{"formula": "Ba3W2O9", "sg": "R-3c", "case": "positive charge carriers (holes)", "xc": "r²SCAN with spin–orbit coupling", "remark": "The holes are so heavy that they may hop rather than move in bands, which the calculation assumes", "S at carrier concentration 1e+18 cm⁻³ and T = 900 K [μV K⁻¹]": 786, "S at carrier concentration 1e+19 cm⁻³ and T = 900 K [μV K⁻¹]": 588, "S at carrier concentration 1e+20 cm⁻³ and T = 900 K [μV K⁻¹]": 390, "S at carrier concentration 1e+21 cm⁻³ and T = 900 K [μV K⁻¹]": 192}
{"formula": "HgTiO3", "sg": "R-3c", "case": "electrons", "xc": "r²SCAN with spin–orbit coupling", "S at carrier concentration 1e+18 cm⁻³ and T = 900 K [μV K⁻¹]": -580, "S at carrier concentration 1e+19 cm⁻³ and T = 900 K [μV K⁻¹]": -384, "S at carrier concentration 1e+20 cm⁻³ and T = 900 K [μV K⁻¹]": -208, "S at carrier concentration 1e+21 cm⁻³ and T = 900 K [μV K⁻¹]": -140}
{"formula": "Pd3In", "sg": "Pm-3m", "xc": "DFT-r2SCAN", "phonon energy at which the cumulative resistivity at 77 K reaches 50% of its total [meV]": 12}
{"formula": "Cs2ReCl6", "sg": "Fm-3m", "case": "at 300 K", "xc": "r²SCAN+rVV10", "phonon frequency below which 50% of the heat is carried for a grain size of 100 nm [cm⁻¹]": 32, "phonon frequency below which 90% of the heat is carried for a grain size of 100 nm [cm⁻¹]": 59}
{"formula": "double perovskite NaLa2RuO6", "xc": "DFT-r2SCAN", "1D u_rms(Na) at 298 K [angstrom]": 0.087, "1D u_rms(La) at 298 K [angstrom]": 0.079, "1D u_rms(Ru) at 298 K [angstrom]": 0.061, "1D u_rms(O) at 298 K [angstrom]": 0.090}
{"formula": "CaSbF5", "sg": "Cc", "xc": "DFT-r2SCAN", "static εr": 7.3}
{"formula": "Tl2MnF5·H2O", "sg": "Cmcm", "xc": "r²SCAN+U+rVV10", "vibrational free energy at 50 K [meV/atom]": 90, "vibrational free energy at 100 K [meV/atom]": 86, "vibrational free energy at 200 K [meV/atom]": 68, "vibrational free energy at 298 K [meV/atom]": 43, "vibrational free energy at 600 K [meV/atom]": -72, "vibrational free energy at 1000 K [meV/atom]": -277}
{"formula": "ordered BaTe0.8Se0.2", "sg": "Immm", "case": "temp. 300 K", "xc": "r²SCAN+rVV10", "force from third-order IFCs as % of that from second-order IFCs at classical thermal displacements": 21, "four-phonon percentage of the total scattering rate of heat-carrying phonons": 17, "percentage contribution of tunneling to thermal conductivity": 6}
{"formula": "ordered Mg0.75Cd0.25Te", "sg": "P-43m", "case": "conduction-band electrons", "xc": "r²SCAN with spin–orbit coupling", "maximum S²σ/τ at 300 K [×10¹⁰ W/(m K² s)]": 2.2, "maximum S²σ/τ at 600 K [×10¹⁰ W/(m K² s)]": 7.7, "maximum S²σ/τ at 900 K [×10¹⁰ W/(m K² s)]": 17}
{"formula": "CaMg2Se3", "sg": "Immm", "xc": "DFT-r2SCAN", "average on-site harmonic force constant for calcium [N/m]": 94, "average on-site harmonic force constant for magnesium [N/m]": 53, "average on-site harmonic force constant for selenium [N/m]": 89}
{"formula": "NdPO4", "sg": "P6_222", "case": "temp. 600 K", "xc": "DFT-r2SCAN", "κL [W m-1 K-1]": 2.6, "isotopically pure lattice thermal conductivity [W m-1 K-1]": 2.6, "lattice thermal conductivity at a grain size of 100 nm [W m-1 K-1]": 2.1, "lattice thermal diffusivity [mm²/s]": 1.1, "volumetric heat capacity at constant volume [MJ/(m³ K)]": 2.32, "anharmonic phonon linewidth as a percentage of phonon frequency (weighted by heat capacity)": 3.3}
{"formula": "aluminate sodalite Sr4Al6O12Se", "case": "conduction-band electrons", "xc": "HSE06 with spin–orbit coupling", "maximum S²σ/τ at 300 K [×10¹⁰ W/(m K² s)]": 2.7, "maximum S²σ/τ at 600 K [×10¹⁰ W/(m K² s)]": 7.4, "maximum S²σ/τ at 900 K [×10¹⁰ W/(m K² s)]": 13}
{"formula": "CaCl2", "sg": "P4_2/mnm", "case": "positive charge carriers (holes)", "xc": "HSE06 with spin–orbit coupling", "maximum S²σ/τ at 300 K [×10¹⁰ W/(m K² s)]": 5.5, "maximum S²σ/τ at 600 K [×10¹⁰ W/(m K² s)]": 18, "maximum S²σ/τ at 900 K [×10¹⁰ W/(m K² s)]": 31}
{"formula": "NbSb3(PO4)6", "sg": "R3", "xc": "DFT-r2SCAN", "remark": "without LO-TO splitting", "highest optical phonon frequency at Γ [cm⁻¹]": 1241}
{"formula": "MgCoCr4O8", "sg": "I-4m2", "xc": "r²SCAN+U", "average on-site harmonic force constant for magnesium [N/m]": 198, "average on-site harmonic force constant for cobalt [N/m]": 194, "average on-site harmonic force constant for chromium [N/m]": 379, "average on-site harmonic force constant for oxygen [N/m]": 243}
{"formula": "CuMg14AlO16", "sg": "P4/mmm", "xc": "DFT-r2SCAN", "mean phonon frequency ⟨ω⟩ for Cu atoms [cm⁻¹]": 122, "mean phonon frequency ⟨ω⟩ for Mg atoms [cm⁻¹]": 346, "mean phonon frequency ⟨ω⟩ for Al atoms [cm⁻¹]": 370, "mean phonon frequency ⟨ω⟩ for O atoms [cm⁻¹]": 444}
{"formula": "CsSi(P2O7)F", "sg": "P21", "case": "holes", "xc": "r²SCAN with spin–orbit coupling", "remark": "The holes are so heavy that they may hop rather than move in bands, which the calculation assumes", "maximum S²σ/τ at 300 K [×10¹⁰ W/(m K² s)]": 8.9, "maximum S²σ/τ at 600 K [×10¹⁰ W/(m K² s)]": 12, "maximum S²σ/τ at 900 K [×10¹⁰ W/(m K² s)]": 12}
{"formula": "Zr2TlC MAX phase", "case": "conduction-band electrons", "xc": "r²SCAN with spin–orbit coupling", "remark": "The undoped crystal's own electrons and holes change the coefficient by 10 μV/K or more up to 10²¹ per cm³ at 300 K, up to 10²¹ at 600 K and up to 10²¹ at 900 K, and the second set's often at heavier doping and lower temperature too. Those values, of which some even have their sign reversed, hang on the overlap, and on giving electrons and holes the same relaxation time. r2SCAN can close a real gap. HSE06 gives these bands no gap", "S at carrier concentration 1e+18 cm⁻³ and T = 300 K [μV K⁻¹]": 10, "S at carrier concentration 1e+19 cm⁻³ and T = 300 K [μV K⁻¹]": 10, "S at carrier concentration 1e+20 cm⁻³ and T = 300 K [μV K⁻¹]": 10, "S at carrier concentration 1e+21 cm⁻³ and T = 300 K [μV K⁻¹]": 7}
{"formula": "BaSr2MgSi2O8", "sg": "P-3m1", "case": "conduction-band electrons", "xc": "r²SCAN with spin–orbit coupling", "S at carrier concentration 1e+18 cm⁻³ and T = 900 K [μV K⁻¹]": -532, "S at carrier concentration 1e+19 cm⁻³ and T = 900 K [μV K⁻¹]": -336, "S at carrier concentration 1e+20 cm⁻³ and T = 900 K [μV K⁻¹]": -158}
{"formula": "oxide argyrodite Li6O(PO4)Br", "xc": "DFT-r2SCAN", "formation energy per atom [eV atom⁻¹]": -2.32}
{"formula": "anticotunnite Mg2Si", "xc": "r²SCAN with spin–orbit coupling", "remark": "The undoped crystal's own electrons and holes change the coefficient by 10 μV/K or more up to 10²¹ per cm³ at 300 K, up to 10²¹ at 600 K and up to 10²¹ at 900 K, and the second set's often at heavier doping and lower temperature too. Those values hang on the overlap, and on giving electrons and holes the same relaxation time. r2SCAN can close a real gap", "intrinsic Scc(300 K) [μV K⁻¹]": 5, "intrinsic Scc(600 K) [μV K⁻¹]": 1, "intrinsic Scc(900 K) [μV K⁻¹]": -4}
{"formula": "pyrochlore Lu2V2O7", "xc": "r²SCAN+U", "1D u_rms(Lu) at 0 K [angstrom]": 0.037, "1D u_rms(V) at 0 K [angstrom]": 0.042, "1D u_rms(O) at 0 K [angstrom]": 0.057}
{"formula": "Cu2HgGeTe2Se2", "sg": "C2", "xc": "r²SCAN+rVV10", "formation energy per atom [eV atom⁻¹]": -0.20}
{"formula": "AgS2O6F2", "sg": "P2_1/c", "xc": "DFT-r2SCAN", "mean phonon frequency ⟨ω⟩ for Ag atoms [cm⁻¹]": 129, "mean phonon frequency ⟨ω⟩ for S atoms [cm⁻¹]": 660, "mean phonon frequency ⟨ω⟩ for O atoms [cm⁻¹]": 504, "mean phonon frequency ⟨ω⟩ for F atoms [cm⁻¹]": 340}